First-principles data

amorphous InGaZnO4 generated with a cooling rate of 270 K/ps, Ga atom (with a share of the trapped electrons; neighbours O at 1.86, 1.93 and 1.97 Å; nearest metal In at 2.60 Å; 2.41 Å from the defect) at an O vacancy holding one H (charge -1; as H on metal; the missing O was bonded to 1 In, 1 Ga and 2 Zn; nearest metals Ga at 1.9 Å, Zn at 2.1 Å, In at 2.3 Å, Ga at 2.4 Å and Zn at 2.5 Å) by r²SCAN (remark: not checked against measurements; a learned potential made the glass; metals trap two of the electrons, and in HSE06 such forms are almost never as stable as charge +1; without the cell's charged background, about 0.2 eV higher per unit of positive charge; with the core hole its sign may differ) => Ga 1s BE shift (initial state only) vs. mean Ga BE of the defect-free film -0.12 eV, initial-state chemical shift of the Ga 1s XPS binding energy from the same atom's defect-free value 0.01 eV